{"compound": "HfZrPtCo", "space_group": "F-43m", "method": "r²SCAN+rVV10", "volume [Å³/atom]": 17.3}